Simulation summary

1. an isolated pair of neutral Zn and Ge atoms, lowest electronic state found, classical scattering by the repulsive part of the potential, by centre-of-mass energy: scalar-relativistic CCSD(T) (remark: not checked against measurements) σMT(E = 100 eV) 3.64 Å², σMT(E = 300 eV) 2.33 Å²
2. N–Ge pair (neutral atoms, isolated), lowest electronic state found, classical scattering, repulsive part of the potential, vs. center-of-mass energy: scalar-relativistic ωB97M-V (remark: not checked against measurements) σMT(E = 100 eV) 2.31 Å², σMT(E = 300 eV) 1.29 Å², σMT(E = 1000 eV) 0.608 Å², σMT(E = 3000 eV) 0.267 Å²
3. S–Xe pair (neutral atoms, isolated), lowest electronic state found, classical scattering, repulsive part of the potential, vs. center-of-mass energy: scalar-relativistic PBE0 (remark: not checked against measurements) σMT(E = 100 eV) 4.73 Å², σMT(E = 300 eV) 2.79 Å², σMT(E = 1000 eV) 1.38 Å², σMT(E = 3000 eV) 0.654 Å²
4. Br–Cs pair (neutral atoms, isolated), lowest electronic state found, classical scattering, repulsive part of the potential, vs. center-of-mass energy: scalar-relativistic LDA (remark: not checked against measurements) σMT(E = 100 eV) 5.63 Å², σMT(E = 300 eV) 3.41 Å², σMT(E = 1000 eV) 1.83 Å², σMT(E = 3000 eV) 0.955 Å²
5. Se–Cs pair (neutral atoms, isolated), lowest electronic state found, classical scattering, repulsive part of the potential, vs. center-of-mass energy: scalar-relativistic PBE0 (remark: not checked against measurements) σMT(E = 100 eV) 5.45 Å², σMT(E = 300 eV) 3.32 Å², σMT(E = 1000 eV) 1.80 Å², σMT(E = 3000 eV) 0.937 Å²
6. isolated neutral Br–Br diatomic system, lowest electronic state found, classical scattering, repulsive part of the potential, vs. center-of-mass energy: scalar-relativistic PBE0 (remark: not checked against measurements) σMT(E = 100 eV) 4.48 Å², σMT(E = 300 eV) 2.73 Å², σMT(E = 1000 eV) 1.45 Å², σMT(E = 3000 eV) 0.763 Å²
7. Na–I pair (neutral atoms, isolated), lowest electronic state found, classical scattering, repulsive part of the potential, vs. center-of-mass energy: scalar-relativistic MP2 (remark: not checked against measurements; less sure, as one determinant describes the pair poorly) σMT(E = 3000 eV) 0.521 Å²
8. He–Ir pair (neutral atoms, isolated), lowest electronic state found, classical scattering, repulsive part of the potential, vs. center-of-mass energy: scalar-relativistic PBE0 (remark: not checked against measurements) σMT(E = 100 eV) 1.67 Å², σMT(E = 300 eV) 0.906 Å², σMT(E = 1000 eV) 0.398 Å², σMT(E = 3000 eV) 0.160 Å²
9. an isolated pair of neutral Na and Cl atoms, lowest electronic state found, classical scattering by the repulsive part of the potential, by centre-of-mass energy: scalar-relativistic PBE0 (remark: not checked against measurements) σMT(E = 100 eV) 2.58 Å², σMT(E = 300 eV) 1.39 Å², σMT(E = 1000 eV) 0.646 Å², σMT(E = 3000 eV) 0.256 Å²
10. an isolated pair of neutral O and Sn atoms, lowest electronic state found, classical scattering by the repulsive part of the potential, by centre-of-mass energy: scalar-relativistic MP2 (remark: not checked against measurements) σMT(E = 100 eV) 3.07 Å², σMT(E = 300 eV) 1.80 Å², σMT(E = 1000 eV) 0.891 Å², σMT(E = 3000 eV) 0.405 Å²
11. an isolated pair of neutral S and Tc atoms, lowest electronic state found, classical scattering by the repulsive part of the potential, by centre-of-mass energy: scalar-relativistic LDA (remark: not checked against measurements) σMT(E = 100 eV) 3.66 Å², σMT(E = 300 eV) 2.31 Å², σMT(E = 1000 eV) 1.18 Å², σMT(E = 3000 eV) 0.573 Å²
12. Y–Pb pair (neutral atoms, isolated), lowest electronic state found, classical scattering, repulsive part of the potential, vs. center-of-mass energy: scalar-relativistic r2SCAN (remark: not checked against measurements) σMT(E = 100 eV) 5.80 Å², σMT(E = 300 eV) 3.64 Å², σMT(E = 1000 eV) 2.06 Å², σMT(E = 3000 eV) 1.13 Å²
13. an isolated pair of neutral S and Pd atoms, lowest electronic state found, classical scattering by the repulsive part of the potential, by centre-of-mass energy: scalar-relativistic ωB97M-V (remark: not checked against measurements) σMT(E = 100 eV) 3.66 Å², σMT(E = 300 eV) 2.33 Å², σMT(E = 1000 eV) 1.23 Å², σMT(E = 3000 eV) 0.596 Å²
14. Pt–Bi pair (neutral atoms, isolated), lowest electronic state found, classical scattering, repulsive part of the potential, vs. center-of-mass energy: scalar-relativistic ωB97M-V (remark: not checked against measurements) σMT(E = 100 eV) 6.16 Å², σMT(E = 300 eV) 4.14 Å², σMT(E = 1000 eV) 2.44 Å², σMT(E = 3000 eV) 1.41 Å²
15. Fe–Au pair (neutral atoms, isolated), lowest electronic state found, classical scattering, repulsive part of the potential, vs. center-of-mass energy: scalar-relativistic Hartree-Fock (remark: not checked against measurements) σMT(E = 100 eV) 4.57 Å², σMT(E = 300 eV) 2.82 Å², σMT(E = 1000 eV) 1.60 Å², σMT(E = 3000 eV) 0.893 Å²
16. Ti–V pair (neutral atoms, isolated), lowest electronic state found, classical scattering, repulsive part of the potential, vs. center-of-mass energy: scalar-relativistic CCSD(T) (remark: not checked against measurements; less sure, as one determinant describes the pair poorly) σMT(E = 100 eV) 2.95 Å², σMT(E = 300 eV) 1.81 Å², σMT(E = 1000 eV) 0.976 Å², σMT(E = 3000 eV) 0.469 Å²